DFT results

crystal; symmetry; method; result
Ba2Y2LiCuSe6; Pm, #6; PBEsol; "mean distance from Cu to its 6 nearest neighbours 2.596 Å; mean distance from Li to its 6 nearest neighbours 2.602 Å"
BaYCuSe3; P21/m, #11; PBEsol; mean distance from Cu to its 6 nearest neighbours 2.577 Å
TaAlCo2Cu2; Imm2; r²SCAN; mean distance from Cu to its 6 nearest neighbours 2.341 Å
Y3CuPd3Ga4; Imm2; r²SCAN; mean distance from Cu to its 6 nearest neighbours 2.782 Å